First-principles data

near-interfacial oxygen vacancy in the SiO2/Ge(001) system, 1.7 Å from interface 2 in a-SiO2, coordinated by 2 Si / HISS (remark: one site in one model; shallow levels aren't counted) / stable charge state throughout the Ge band gap 0.00 e
a Ge dangling bond (backed by three Ge) with added Cl near the interface of Al2O3 on Ge(001), 0.3 Å into the Ge from interface 1, the upper (001) face of Ge against Al2O3 / hybrid DFT (HSE06) (remark: one site in one model; shallow levels aren't counted; a lower structure may be missing; the passivant also bonds to other atoms) / stable charge state throughout the Ge band gap 0.00 e